Computed values

| Crystal | Space group | System | Theory | Remark | Result |
|---|---|---|---|---|---|
| cubic Mn2IrSi | F-43m | (110) face, 8.1 Å slab | DFT-LDA | doubtful | near-Fermi-level density of states (DOS, window half-width ≈ 0.2 eV) 0.929 states/eV per atom; spin polarization ratio near the Fermi energy -1.70 %; largest atomic spin magnetic moment 3.276 μ_B |
| tetragonal MgMnP | P4/nmm | (100) face, 7.4 Å slab | r2SCAN meta-GGA | - | near-Fermi-level density of states (DOS, window half-width ≈ 0.2 eV) 0.400 states/eV per atom; largest atomic spin magnetic moment 3.386 μ_B |
| hexagonal ScTiNi | P-62m | (10-10) face, 14.5 Å slab | r2SCAN meta-GGA | - | near-Fermi-level density of states (DOS, window half-width ≈ 0.2 eV) 0.877 states/eV per atom |
| LaRhGa | P63/mmc | (11-20) surface, 8.7 Å film | r²SCAN+SOC | - | near-Fermi-level density of states (DOS, window half-width ≈ 0.2 eV) 0.699 states/eV per atom |